[r2SCAN molecular dynamics] amorphous HfO2 loaded with 7.5 nm⁻² HBr, starting from the bare surface, recoil ejection of Br from the surface, kick along the outward normal to the Br atom, which has no covalent bonds to the surface and lies 2.23 Å below the highest atom, 1.19 nm² cell at 0 K, one trajectory after a recoil of 5.44 eV (remark: a learned potential made the glass): Br height change z(14.8 fs) − z(0) = 0.53 Å, Br height change z(29.8 fs) − z(0) = 1.04 Å, Br height change z(44.8 fs) − z(0) = 1.52 Å, Br height change z(61.3 fs) − z(0) = 2.01 Å, Br height change z(79.3 fs) − z(0) = 2.51 Å, Br height change z(98.8 fs) − z(0) = 3.01 Å
[r2SCAN molecular dynamics] β-Si3N4(0001) with 6.0 NH2 and 6.0 NH per nm², then modified (NH2 replaced by Br: 0.7 per nm²), recoil ejection of Br from the surface, 6.064 eV Br recoil perpendicular to and away from the surface, site 0.28 Å below the outermost atom, 1 Br–Si surface bond, cell area 1.50 nm², 0 K, one run: Br height change z(14.8 fs) − z(0) = 0.55 Å, Br height change z(28.3 fs) − z(0) = 1.02 Å, Br height change z(44.8 fs) − z(0) = 1.54 Å, Br height change z(61.3 fs) − z(0) = 2.03 Å, Br height change z(79.3 fs) − z(0) = 2.52 Å